Relaxed structures from a DFT study of Mn on Ti's site in SrTiO3 (I4/mcm)

They can include metastable forms, forms that only their symmetry keeps from distorting, and reference structures, such as a clean host or a free molecule. Many lattices were held, and may come from another functional. Learned potentials proposed many of the starting structures, and made any amorphous part.

A supercell with the defect (1 Mn, 78 O, 26 Sr and 25 Ti atoms, charge -1, net moment 4 μB), relaxed in HSE06:
130
Lattice="11.0356 -5.5178 0 8.2767 8.2767 3.913 -2.7588 2.759 11.7386" pbc="T T T"
Sr 11.025 -2.77 1.947
Sr 2.734 0.003 1.929
Sr 8.274 -0.012 1.945
Sr 5.504 2.767 1.94
O 8.318 -2.84 1.992
O 5.377 0.121 2.006
O 10.914 0.117 2.004
O 2.771 2.681 2.012
O 12.36 -1.358 3.837
O 6.831 -1.35 3.808
O 12.369 4.148 3.832
O 6.846 4.16 3.844
Ti 8.293 -2.772 3.939
O 9.607 -1.348 3.934
Ti 5.526 -0.002 3.874
Ti 11.039 0.001 3.869
Ti 2.768 2.752 3.884
Ti 8.28 2.761 3.875
Ti 13.783 2.777 3.87
Mn 19.293 2.768 3.926
O 4.091 4.177 3.944
O 15.122 4.166 3.95
Ti 5.524 5.55 3.872
Ti 11.002 5.562 3.873
O 4.079 -1.35 3.955
O 1.348 1.402 4.018
O 6.851 1.397 3.974
O 12.381 1.392 3.958
O 9.607 4.156 3.956
O 6.885 6.92 3.958
O 9.611 -4.105 4.119
O 4.093 1.424 4.073
O 9.611 1.409 4.077
O 15.15 1.414 4.08
O 9.636 6.912 4.076
Sr 13.794 0.015 5.841
Sr 5.512 2.766 5.846
Sr 11.028 2.766 5.837
Sr 8.27 5.54 5.84
Sr 13.796 5.518 5.85
Sr 11.03 -2.747 5.867
O 8.127 -2.623 5.854
O 5.531 -0.055 5.914
O 11.083 -0.054 5.909
Sr 2.765 0.003 5.854
Sr 8.268 -0.008 5.856
Sr 16.553 2.768 5.858
O 2.646 2.89 5.928
O 8.152 2.877 5.926
O 13.668 2.86 5.919
O 11.073 5.439 5.926
O 5.563 5.459 5.927
O 8.138 8.405 6.023
O 9.596 1.399 7.75
Ti 8.291 -2.772 7.842
O 9.62 -1.353 7.817
Ti 5.533 -0.007 7.802
Ti 11.044 -0.008 7.782
O 4.075 1.405 7.756
O 15.116 1.395 7.751
Ti 2.769 2.763 7.791
Ti 8.284 2.759 7.784
Ti 13.795 2.756 7.784
Ti 5.533 5.515 7.798
Ti 11.045 5.516 7.79
O 9.611 6.902 7.764
Ti 8.287 8.275 7.813
O 6.843 -1.339 7.944
O 1.325 1.409 7.874
O 6.838 1.411 7.864
O 12.354 1.408 7.859
O 15.125 4.147 7.867
O 4.094 4.158 7.892
O 9.613 4.15 7.891
O 6.837 6.915 7.91
O 1.33 4.171 7.991
O 6.849 4.166 7.998
O 12.374 4.168 7.995
O 8.317 -2.844 9.669
Sr 2.756 0.008 9.774
Sr 8.266 -0.025 9.774
O 5.399 0.108 9.828
O 10.9 0.105 9.828
O 2.789 2.699 9.84
Sr 5.515 2.75 9.771
O 8.307 2.687 9.837
O 13.807 2.663 9.826
Sr -0.033 2.77 9.785
Sr 11.031 2.754 9.762
Sr 2.744 5.513 9.767
Sr 8.274 5.514 9.767
Sr 13.797 5.523 9.771
O 5.38 5.622 9.846
O 10.915 5.626 9.842
Sr 5.502 8.279 9.78
O 8.337 8.172 9.859
O 6.849 -1.367 11.641
O 6.854 9.663 11.588
Ti 5.542 -0.02 11.731
Ti 11.018 -0.024 11.7
Ti 8.288 2.749 11.705
Ti 2.775 2.75 11.712
Ti 13.797 2.75 11.695
O 12.355 4.149 11.665
O 1.314 4.154 11.664
O 6.836 4.156 11.667
O 15.106 4.152 11.708
Ti 5.521 5.519 11.703
Ti 11.04 5.521 11.7
Ti 8.289 8.275 11.706
O 9.594 -1.371 11.761
O 1.348 1.386 11.8
O 6.857 1.395 11.795
O 12.359 1.384 11.801
O 4.077 4.168 11.794
O 9.6 4.164 11.78
O 6.849 6.91 11.81
O 12.369 6.913 11.797
O 4.099 1.415 11.899
O 9.605 1.406 11.904
O 4.088 6.926 11.907
O 9.617 6.92 11.925
Sr 11.031 2.761 13.675
O 13.686 2.88 13.743
O 11.083 5.439 13.747
Sr 8.266 5.531 13.682
Sr 13.806 5.527 13.684
Sr 5.498 8.304 13.695
O 8.145 8.395 13.746
O 5.544 5.447 13.753
